At the ωB97M-V/SMD//B3LYP-D4 with 12 explicit outer waters level, [B(C4H4O6)(OH)](aq) (trigonal planar, singlet, ligand bound by 2 alcohol O, protonated at carboxyl O ×2; ligand, in any protonation state: L-tartrate) shows a net intrinsic atomic orbital charge of the outer-sphere water molecules of 0.17 e.

At the TASK level, an O vacancy with added H near the interface of amorphous HfO2 on amorphous In3GaZn2O8 (0.1 Å into the amorphous HfO2 from interface 1) (remark: one site in one model; the glass itself may hold the carrier; the passivant doesn't stay bonded at the defect; includes a wider rearrangement of the stack; the same calculation in HSE06 missed its lab check) shows a trap energy ET − EV for the +3/+1 transition, with respect to the a-In3GaZn2O8 valence band of 2.06 eV.

At the r2SCAN+rVV10 level, cerium-doped tetragonal ZrO2 (space group P42/nmc) with clustered, neighbouring dopants occupying 12.5% of the cation sites (unstrained Zr28Ce4O64 supercell) shows an ECN of Ce of 7.6, a mean bond length around Ce of 2.293 Å, an ECN of Zr of 6.7, a mean bond length around Zr of 2.161 Å, an ECN of O of 3.4 and a mean bond length around O of 2.175 Å.

At the r2SCAN level, Hf0.5Zr0.5O2, tetragonal, S.G. P42/nmc, cation sites 12.5% Al and 6.25% W (fully relaxed Hf13Zr13Al4W2O64 supercell, one special quasi-random structure) (remark: the same calculation in r2SCAN+rVV10 missed its lab check; the tetragonal cell is distorted, and is tetragonal only on average) shows a one third of the trace of the static dielectric tensor at fixed strain of 32.1, a lowest eigenvalue of the clamped static dielectric tensor of 18.3, an intermediate principal static dielectric constant (strain-clamped) of 31.1 and a highest principal component of the static clamped-strain permittivity of 46.8.

According to LAK on r2SCAN geometries, InGaZnO4 (R3m) with Ti on 25% of the Zn sites (3.1×10²¹ cm⁻³) (crystal with Ga and Zn in separate layers, periodic array of neutral dopants, at the undoped r2SCAN lattice, no spin-orbit coupling) (remark: not checked against measurements; dopant states pin the Fermi level, so the carrier count is an estimate) has a change in CBM energy due to doping, with the host atom cores as reference of 0.045 eV, a spectral weight PKm(k) of the conduction band edge state of 97 %, a fraction of the conduction band edge state on titanium of 1.2 % and a spin splitting at the bottom of the conduction band (E_minority − E_majority) of 0.024 eV.

At the r2SCAN+rVV10 level, the reaction O-H* + ZrCp(NMe2)3 → O-Zr(C5H5)(NMe2)2* + HNMe2 (first ligand exchange) on hydroxylated (0001) surface of α-Al2O3 with a bridging OH density of 15.3 nm⁻² (surface supercell of 1.37 nm²) (remark: this method missed its lab check on barriers; includes a rearrangement after desorption) shows an effective energy barrier including the desorption step (largest climb from any state to any later state) of 1.11 eV.

According to r2SCAN, platinum diffusion by exchange with a vacancy in titanium carbide (Fm-3m) (at a C lattice site with a paired C vacancy, rich limits bounded by the pure elements or by spontaneously forming vacancies, no competing compounds included) (remark: this method missed its lab check; diffusion in real samples may be far faster) has a Ti-rich activation energy for diffusion via equilibrium vacancies of 2.59 eV and a C-rich activation energy for diffusion via equilibrium vacancies of 3.39 eV.

According to r2SCAN+rVV10, the etch step *TaCl4 + *Cl → TaCl5(g) (the Ta is an adatom, and takes Cl from the terrace) on Ta(110) with a terrace Cl density of 3.3 per nm² (cell area 1.23 nm²) (remark: not checked against measurements) has a ΔE to the separated products of 5.93 eV.

At the PBE0-D3(BJ) level, the gas-phase reaction SbH3 + H2O → SbH2(OH) + H2 (remark: not checked against measurements) shows an enthalpy of reaction at 298 K of 24.5 kJ/mol and an entropy of reaction at 298 K and 1 bar of -17 J/(mol K).

According to harmonic transition-state theory on RPBE//rev-vdW-DF2, I elimination from adsorbed cyclo[CH(SiI3)CHCHCHCH] to adsorbed cyclo[CH(SiI2)CHCHCHCH] plus adsorbed I on the Si-terminated CoSi2(111) surface (remark: the reactant is unbound in this method, so this means little) has a log10 k_fwd (s⁻¹) at 200 °C of 6.9, a log10 k_fwd (s⁻¹) at 300 °C of 8.2 and a log10 k_fwd (s⁻¹) at 400 °C of 9.0.

According to RPBE//r2SCAN+rVV10, the reaction MoCl5 → MoCl4* + Cl* on bare Pt(111) (1.07 nm² cell) (remark: r2SCAN+rVV10 missed its lab check on barriers; includes a change of the surface's moments; its electronic state is in doubt) has a ΔE‡ (from the adsorbed state) of 0.07 eV.

At the r2SCAN level, an In atom (neighbours O at 2.10, 2.15, 2.16, 2.17 and 2.23 Å; nearest metal In at 3.23 Å; 5.01 Å from the defect) at interstitial H (charge 0; as a hydroxyl; nearest metals Ga at 2.4 Å, Ga at 2.6 Å, In at 2.7 Å, In at 2.8 Å and Ga at 2.8 Å) in amorphous In-Ga mixed oxide with a molar In-to-Ga ratio of 1:1 (remark: not checked against measurements; a learned potential made the glass; this method's Ga and In couplings were 30 to 70% too small in two measured radicals; the isotropic part lacks core polarization; this form is never the stable one in HSE06) shows a ¹¹⁵In isotropic hyperfine coupling constant of 75.6 MHz, a smallest-magnitude principal value of the ¹¹⁵In hyperfine tensor of 74.8 MHz, a principal ¹¹⁵In hyperfine coupling constant of intermediate magnitude of 75.3 MHz and a largest-magnitude principal value of the ¹¹⁵In hyperfine tensor of 76.7 MHz.

According to PBEsol ΔSCF on HSE06 geometries, a Si atom (bonded to 1 O at 1.67 Å and 3 Si at 2.36 to 2.42 Å; 0.5 Å into the Si from the Si/SiO2 interface at the channel's lower face) in a stack of HfO2/SiO2 on Si(001) (model 2) (remark: atoms' shifts narrowly missed their lab check; one small model of the interface; the frozen core made Si's shifts 12% too large in test molecules) has an EB − ⟨EB⟩ for Si 2p (average taken inside the Si layer) of 0.97 eV, an initial-state component of the Si 2p chemical shift from the mean peak position inside the silicon of 0.73 eV and an electronic relaxation contribution to the Si 2p BE shift from the average over interior atoms of the silicon layer of 0.24 eV.

According to ωB97M-V//ωB97X-D3(BJ), gaseous GeMe3(OAc) (name: (acetato)trimethylgermane) (remark: the ion is at best metastable) has a weight of Ge-centered 4p orbitals in the fragmented anion's excess-electron orbital of 66 %, a weight of C-centered 2p orbitals in the fragmented anion's excess-electron orbital of 11 %, a weight of H-centered 1s orbitals in the fragmented anion's excess-electron orbital of 9 %, a weight of Ge-centered 4s orbitals in the fragmented anion's excess-electron orbital of 9 % and a spatial extent (rms radius) of the excess-electron orbital in the fragmented anion of 1.9 Å.

According to r2SCAN molecular dynamics, one impact of a neutral 5 eV Cl atom on rearranged form of amorphous SiO2 with F (incident along the normal, aimed at a point 0.1 Å from the highest Si atom, on a line that passes 0.89 Å from F 0.8 Å above the top and 0.10 Å from Si 0.4 Å below the top, slab at 0 K) (remark: one trajectory, not a mean; a learned potential made the glass) has a maximum F recoil energy in the slab of 2.27 eV.

According to r2SCAN on HSE06 geometries, a defect pair of a fluorine atom occupying an oxygen lattice site and an oxygen vacancy defect in monoclinic zirconium dioxide (charge 0, spin 1/2, on the O site with 4 Zr at a mean 2.21 Å and the O site with 3 Zr at a mean 2.09 Å, about C1 symmetry, nucleus: Zr with 6 O at 2.09 to 2.26 Å, 3.34 Å from the atom with the most spin) (remark: hardly checked against measurements for such a metal; the orbital term is left out, and may be large; the isotropic part lacks core polarization; in a test radical the isotropic part was over 25% off the all-electron value) has a ⁹¹Zr anisotropic hyperfine coupling constant b (A∥ = a + 2b) of -6.53 MHz.